First-principles data

| Compound | Symmetry | Case | Method | Remark | Result |
|---|---|---|---|---|---|
| Au | Fm-3m, No. 225 | B in an interstitial position (B_{i}), minimum-energy position, CN = 6 (B–Au), via dissociation of B2H6 into dissolved B and free H2 | r2SCAN+rVV10 on rescaled r2SCAN geometries | the same calculation in r2SCAN missed its lab check on heats of solution | E_sol (no ZPE) 1.92 eV; energy of solution corrected for zero-point vibrations using r2SCAN frequencies 1.57 eV |
| hydroxylated α-cristobalite SiO2(101) (4.9 OH/nm², single silanols) | - | etch step (*O)SiF3 + ClF3(g) → *OClF2 + SiF4(g) (ClF3 breaking the last Si-O back bond; once the site has reacted with 2 HF), 1.63 nm² surface cell | HSE06-D3(BJ)//r2SCAN+rVV10 | r2SCAN+rVV10 missed its lab check on barriers; a higher saddle may lie on the way; a lower path may exist; the saddle covers only a later part of the step; the saddle covers only part of the step | reverse barrier height measured from the adsorbed product state 0.80 eV |
| rhombohedral Sb2Te3 | - | Be-for-Sb substitution (Be_{Sb}) | HSE06 + a hydrogenic model with r2SCAN's band mass | an unsure finite-size correction; spin-orbit coupling matters here, and is left out; this method missed its lab check | acceptor ionization energy (0/-) 0.00 eV; transition level ε(0/-) measured down from the CBM 0.47 eV |
| amorphous InGaZnO4 with 6.9 OH per nm² | - | band of the O-H stretch of OH bonded to Ga (the higher in wavenumber of 2 such; one mode per cell) at the reacting site after the step O-GaMe2* + H2O → O-GaMe(OH)* + CH4 (earlier: GaMe3 binds at O-H and loses Me as CH4), 1.2 nm² cell | PBEsol | such values missed their lab check in r2SCAN+rVV10; one small patch, and a learned potential made the glass; the product may have lower forms | ν̃_harm 3704 cm^-1 |
| dissociation of Ru(acac)3* into Ru(acac)2* and acac* on Ru(10-15) with 10.6 preadsorbed B atoms per nm² | - | 1.69 nm² cell, acac: acetylacetonate | RPBE//rev-vdW-DF2 | the surface itself rearranges; the search may have missed a lower arrangement of the layer; DFT didn't follow the whole path | ETS relative to the gas-phase reactant 0.71 eV |
| wurtzite GaN | P63mc | Tc on Ga's site, charge +2, spin 1, about C3v symmetry, nucleus: N with 1 Tc at 1.90 Å and 3 Ga at 2.02 to 2.04 Å, 1.9 Å from the atom with the most spin, mean of 3 alike | r2SCAN on HSE06 geometries | - | quadrupolar coupling constant CQ for nitrogen-14 0.54 MHz; spin-up minus spin-down electron count in the atom's Voronoi cell 0.079 electrons |
| an intermediate of the gas-phase insertion AlF3 + SiHCl → Al(SiHClF)F2 | - | singlet, with both the old and the new bonds, off the path | PBE0-D3(BJ)//ωB97X-D3(BJ) | not checked against measurements | H(298 K) − ΣH(free reactants, 298 K) -110.9 kJ mol⁻¹ |
| a-In–Ga–Zn–O with cation ratio In:Ga:Zn = 2:3:1 | - | O atom (bonded to 2 In, 1 Ga and 1 Zn; 3.13 Å from the defect) at interstitial H (charge +1; as a hydroxyl; nearest metals Ga at 2.4 Å, Ga at 2.5 Å, Ga at 3.2 Å, Ga at 3.2 Å and In at 3.5 Å) | r2SCAN | not checked against measurements; a learned potential made the glass; includes a lasting rearrangement of the glass; without the cell's charged background, about 0.2 eV higher per unit of positive charge; with the core hole its sign may differ | initial-state O 1s core-level binding energy shift relative to the O average in the defect-free film 0.05 eV; initial-state O 1s core-level shift (CLS) from the same atom's binding energy in the pristine structure 0.14 eV |
| 4H-SiC | P63mc, No. 186 | pair made of an As-for-Si substitution and H in an interstitial position (As_{Si}–H_{i}), quasi-cubic (k) Si site, total magnetic moment 0 μB for q = +2 and 1 μB for q = +1, metastable configuration for q = +2 | DD-r2SCAN | one charge is never the lowest (negative U); the pair isn't bound at some charges | mass-weighted atomic displacement between the relaxed +2 and +1 charge states 2.66 amu^½ Å; maximum ionic displacement between the +2 and +1 charge states 1.90 Å |
| a shorted capacitor of wurtzite Zn0.67Mg0.33O (0001) between Al-ended RhAl(001) electrodes | - | 8 cation planes thick, ordered alloy with zigzag chains of the rarer cation, CsCl-type RhAl strained to fit the film, single domain | LDA on r2SCAN+rVV10 geometries | the same calculation in r2SCAN+rVV10 missed its lab check; the electrode is strained by up to 5.8%; an interface reacted; a band edge is near the Fermi level in r2SCAN+rVV10, so carriers may spill into the film; includes any change in the interface's bonding | n-type SBH difference between polarization states (away from minus toward the electrode) -0.52 eV |
| rutile GeO2 (P42/mnm) with Ti/(Ti+Ge) = 2.08% (7.5×10²⁰ cm⁻³) | - | neutral dopants on a regular lattice, r2SCAN cell of the dopant-free crystal, SOC off | LAK on r2SCAN geometries | not checked against measurements | folding-corrected conduction band slope dE/dk relative to the undoped band's, at the energy one electron per dopant would fill up to 0.99; retained spectral weight (unfolded conduction band, at the level for 1 electron/dopant) 97 %; site-projected CB weight on Ti (at the filling level for 1 electron/dopant) 0.4 %; contribution of the replaced host atom to the conduction band before doping, at the Fermi level for one electron per dopant 1.2 % |
| bulk Cu2O | Pn-3m | etch reaction 1/2 Cu2O(s) + HCl(g) + pyridine(g) → CuCl(py)(g) + 0.5 H2O(g) (py = pyridine) | rev-vdW-DF2//r2SCAN+rVV10 | only r2SCAN+rVV10 has a lab check's verdict | overall reaction energy, normalized per atom removed -0.53 eV |
| monoclinic ZrO2 | - | Pd-for-Zr substitution (Pd_{Zr}), charge +2, spin 1, about C1 symmetry, nucleus: O with 3 Zr at 2.06 to 2.14 Å, 4.75 Å from the atom with the most spin | HSE06 | a lower, rearranged state exists; the sign means little, as η is near 1 | ¹⁷O NQCC -0.54 MHz; EFG asymmetry parameter η 0.96 |
| β-Ga2O3 | - | pair made of a Be-for-Ga substitution and a C-for-O substitution (Be_{Ga}–C_{O}), charge 0, spin 1/2, on the Ga site with 4 O at a mean 1.84 Å and the O site with 3 Ga at a mean 1.87 Å, about C1 symmetry, nucleus: Ga with 4 O at 1.81 to 2.01 Å, 2.83 Å from the atom with the most spin | PBEsol on HSE06 geometries | this charge is never the stable one | ⁶⁹Ga quadrupole coupling constant 48.1 MHz; spin-up minus spin-down electron count in the atom's Voronoi cell 0.017 electrons |
| the reaction Ni(EtCp)2* → Ni(EtCp)* + (EtCp)* on Ni/Si-terminated NiSi(111) precovered with 5.2 Cl per nm² | - | 1.54 nm² cell | harmonic transition-state theory on rev-vdW-DF2 | this method missed its lab check on clean surfaces' barriers; the layer rearranges into a higher form than its reference, and a lower one may exist; the search may have missed a lower arrangement of the layer; a lower path may have been missed; DFT didn't follow the whole path; the saddle is mainly another motion than the bond's breaking; may be too fast, as any rise to the separated fragments isn't counted | 200 °C forward rate constant, log10(k/s⁻¹) 0.1; 300 °C forward rate constant, log10(k/s⁻¹) 2.2; 400 °C forward rate constant, log10(k/s⁻¹) 3.7 |
| amorphous oxide of In and Zn in the atomic ratio 2:1 | - | Zn atom (bonded to 5 O; 2.53 Å from the defect) at interstitial H (charge -1; as a hydroxyl; nearest metals In at 2.2 Å, In at 2.5 Å, Zn at 2.5 Å, In at 2.9 Å and Zn at 3.2 Å) | r2SCAN | not checked against measurements; a learned potential made the glass; it may ionize in a larger cell; metals trap two of the electrons, and in HSE06 such forms are almost never as stable as charge +1; without the cell's charged background, about 0.2 eV higher per unit of positive charge; with the core hole its sign may differ | initial-state Zn 1s core-level binding energy shift relative to the Zn average in the defect-free film -0.41 eV; initial-state Zn 1s core-level shift (CLS) from the same atom's binding energy in the pristine structure -0.03 eV |
| the reaction CHC* → CH* + C* on Ir(111) precovered with 5.8 N per nm² | - | 1.03 nm² cell | optB88-vdW//rev-vdW-DF2 | the same calculation in rev-vdW-DF2 missed its lab check on clean surfaces' barriers; the clean surface's value is doubtful | coverage-induced shift of the transition-state energy from its clean-surface value, both relative to the gas phase 1.64 eV |
| amorphous In-Ga-Zn oxide (In:Ga:Zn = 3:1:1) | - | In atom (bonded to 6 O; 3.47 Å from the defect) at interstitial H (charge -1; as a hydroxyl; nearest metals Zn at 2.5 Å, In at 2.6 Å, In at 2.6 Å, Ga at 2.6 Å and In at 2.9 Å) | HSE06 on r2SCAN geometries | such values missed their lab check, which had only other elements; a learned potential made the glass; metals trap two of the electrons, and in HSE06 such forms are almost never as stable as charge +1; includes a lasting rearrangement of the glass | C_Q (e²qQ/h) of ¹¹⁵In 234 MHz |
| reaction NiCp(NO)* → Ni(cyclo[CCHCHCHCH])(NO)* + H* on Al/Ni-terminated NiAl(110) precovered with 12.8 Al per nm² | - | surface cell area 0.94 nm² | RPBE//rev-vdW-DF2 | the surface itself rearranges; the barrier may be too low, as DFT didn't follow the whole path | intrinsic activation energy of the surface step, from the adsorbed reactant 1.79 eV; ETS relative to the gas-phase reactant 0.02 eV |
| transition state of O penetration into the Si-terminated tetragonal MoSi2(112) surface | - | 9.7 O nm⁻² adsorbed layer with 8 atoms per cell, most weakly bound atom, between its lowest-energy site at depth 0 to 2.15 Å and that at depth 2.15 to 4.3 Å, other atoms of the layer left on the surface | rev-vdW-DF2 | the layer reconstructs the surface, and other reconstructions may be lower | perpendicular height of oxygen measured from the outermost atoms of the clean surface -2.05 Å; closest oxygen–silicon contact distance 1.68 Å; closest oxygen–molybdenum contact distance 2.08 Å; distance d_O–O to the nearest neighbouring O of the overlayer 3.11 Å; net Bader charge of O -1.57 e |
| a-MgSiO3 | - | reaction Si-O + HBr → Si-Br + H-O of one molecule with one Si-O bond, one site chosen for a low-lying TS, bond length 1.64 Å, attacked Si neighbors: 4 O, leaving O neighbors: 2 Si + 1 Mg, angles to the bond: 124°, 130° | PBE0-D3(BJ) on r2SCAN+rVV10 geometries | barely checked against measurements; a learned potential made the glass; other bonds change too; probably about 0.2 eV too low, to judge by coupled cluster on molecules; the search is unsure in glasses with a metal | barrier height ΔE‡ relative to the infinitely separated molecule and glass 1.78 eV |
| gaseous ZnMe(OMe) | - | name: methoxo(methyl)zinc | G0W0@ωB97X-D3(BJ)//ωB97X-D3(BJ) | not checked against measurements | ionisation energy of occupied level 14, counted from the highest, degenerate levels grouped 29.6 eV |
| c-In2O3 | - | pair made of an Al-for-In substitution and an Al-for-In substitution (Al_{In}–Al_{In}), charge +1, spin 1/2, on the In site with 6 O at a mean 2.18 Å and the In site with 6 O at a mean 2.19 Å, about C1 symmetry, nucleus: O with 1 Al at 2.13 Å, 3 In at 2.17 to 2.22 Å and 1 O at 2.34 Å, 2.34 Å from the atom with the most spin | r2SCAN on HSE06 geometries | - | ¹⁷O NQCC -3.97 MHz; spin-up minus spin-down electron count in the atom's Voronoi cell 0.238 electrons |
| a bilayer of α-In2Se3-type Ga2Te3 (fourfold side down) on α-In2Se3-type Ga2Te3 (fourfold side up) in AcBbA BaAcB stacking | - | sites lettered from the bottom, anions in capitals | LDA | not checked against measurements; rough, as the gap is nearly or fully closed; a layer's own planes slip at some shifts, so it may keep its form only by symmetry | Ev vs. top-surface vacuum level -5.231 eV; conduction band edge with respect to the vacuum level above the slab -5.211 eV |